Simulation summary

We ran r2SCAN with semicore states on an O atom (bonded to 3 In and 1 Ga at 1.99 to 2.44 Å) in amorphous multicomponent oxide with In, Ga and Zn cations in a mole ratio of 2:1:1 (defect-free, quenched sample 3) (remark: such values missed their lab check; a learned potential made the glass) and found that its NQCC C_Q for ¹⁷O is -2.54 MHz.

When Ce-alloyed polar Pca2₁ HfO2 with Ce on 12.5% of cation sites ((111) film at -2% biaxial strain, one quasi-random Hf28Ce4O64 cell, single domain, axis 1 the long one and 3 along the polarization as counted from fluorite) is calculated with r2SCAN+rVV10, the clamped-ion contribution to the piezoelectric constant e33 is 0.63 C/m², the internal-strain term of e33 is -2.52 C/m² and the C33 at fixed internal atomic coordinates is 460 GPa.

We ran r²SCAN on an Ag_{Si} center in β-Si3N4 (in its lowest form at each charge) (remark: the supercell may bias an open shell's anisotropy; not checked against measurements) and found that its minimum eigenvalue of the elastic dipole tensor P(q = -1), electron chemical potential at the VBM (positive for a defect that expands the host) is 13.7 eV, its elastic dipole tensor, middle principal component, q = -1, EF at VBM, positive if the defect expands the lattice is 21.2 eV and its largest elastic dipole eigenvalue at charge -1, Fermi energy at the valence-band maximum (positive if the lattice expands) is 28.0 eV.

We ran LAK on r2SCAN geometries on an In atom (bonded to 5 O; 2.59 Å from the defect) at interstitial H (charge +1; as a hydroxyl; nearest metals In at 2.6 Å, In at 2.6 Å, In at 2.9 Å, Ga at 3.1 Å and In at 3.1 Å) in reduced-density amorphous InGaZnO4 (ρ = 5.24 g cm⁻³) (remark: such values missed their lab check, which had only other elements; a learned potential made the glass) and found that its indium-115 quadrupolar coupling C_Q is 214 MHz.

We ran ωB97M-V//ωB97X-D3(BJ) on gaseous Ir(acac) (name: (acetylacetonato)iridium) (remark: not checked against measurements; a ground state's spin is unsure) and found that its adiabatic electron affinity is 0.72 eV.

When a Zn atom (bonded to 4 O; 3.99 Å from the defect) at interstitial H (charge +1; as a hydroxyl; nearest metals In at 2.6 Å, In at 2.7 Å, In at 2.8 Å, Ga at 2.8 Å and In at 2.9 Å) in amorphous multicomponent oxide with In, Ga and Zn cations in a mole ratio of 3:1:2 is calculated with HSE06 on r2SCAN geometries (remark: such values missed their lab check; a learned potential made the glass), the ⁶⁷Zn quadrupole coupling C_Q (eQV_zz/h) is 18.0 MHz.

We ran r2SCAN ΔSCF on r2SCAN+rVV10 geometries on a Cl atom (bonded to 2 Ga of the surface) of the adsorbed product of the step MoO2Cl2 → MoO2Cl* + Cl* on bare β-Ga2O3(010) (coverage 0.73 per nm²) (remark: not checked against measurements; the surface is metastable, as it has a lower form; the product may have lower forms) and found that its Cl 2p3/2 CLS vs. Mo-bonded Cl in gas-phase MoO2Cl2 is -1.10 eV, its initial-state contribution to the Cl 2p3/2 core-level shift relative to Cl bonded to Mo in gas-phase MoO2Cl2 is 0.13 eV and its core-hole screening part of the Cl 2p3/2 CLS relative to Cl bonded to Mo in an isolated MoO2Cl2 molecule is -1.23 eV.

We ran r2SCAN with semicore states on an O atom (bonded to 3 In and 1 Zn at 2.00 to 2.24 Å) in amorphous multicomponent oxide with In, Ga and Zn cations in a mole ratio of 5:1:6 (defect-free, quenched sample 1) (remark: such values missed their lab check; a learned potential made the glass) and found that its NQCC C_Q for ¹⁷O is -2.08 MHz.

We ran HSE06-D3(BJ)//r2SCAN+rVV10 with a ωB97M-V cluster correction on the reaction SiH2Cl2(g) → SiHCl2* + H* (dissociative adsorption) at the two atoms of one dimer (bare Ge and bare Ge) on otherwise Cl-terminated Ge(001)-(2×1) (2.56 nm² cell) (remark: r2SCAN+rVV10 missed its lab check on barriers) and found that its forward reaction barrier from the adsorbed state is 1.11 eV, its transition-state energy relative to the separated reactants is 0.26 eV, its reverse reaction barrier is 1.98 eV and its overall barrier height, largest energy difference between any state and a later, higher one is 1.11 eV.

We ran rev-vdW-DF2//r2SCAN+rVV10 on bis(ethylcyclopentadienyl)ruthenium adsorbed on a full inhibitor layer of acetic acid (bound by AcOH → C2H3O* + O* + ½ H2; 3.9 per nm²) on Mo(110) (clean surface) (1.54 nm² cell) (remark: not checked against measurements) and found that its E_ads of the molecule (negative = bound) is -0.88 eV.

When the formation of PH2Br and InBr(OH)2(H2O) from Br2 and In(OH)2(PH2)(H2O) in aqueous solution (undissociated molecules at 1 mol/L in pure water, no explicit solvent) is calculated with PBE0-D3(BJ)/SMD//B3LYP-D4 (remark: checked against only a few measurements), the G(products) − G(reactants) at 25 °C is -189.8 kJ/mol.

When Si2Cl6 adsorption on clean P4_2/mnm SnO2(110) (coverage 0.78 per nm², reacted: split into SiOCl3 (with O from the surface, unbound), SiCl2 (on O) and Cl (on Sn), 1 Si-Si and 1 Si-Cl bonds opened) is calculated with rev-vdW-DF2//r2SCAN+rVV10 (remark: not checked against measurements; electrons probably enter the slab's conduction band, so it's sensitive to the cell and method; depends on the slab's thickness; other products may be lower), the reactive adsorption energy from the gas (negative if exothermic) is -5.17 eV.